Computed values

## Ga3InAs4 (#6), at the lattice parameters of InGa3P4
GW (G0W0 from r2SCAN) results
theoretical direct band gap: 1.519 eV
experimental value: In0.25Ga0.75As (alloy, F-43m): band gap = 1.18 eV (film, strained on GaAs, optical measurement)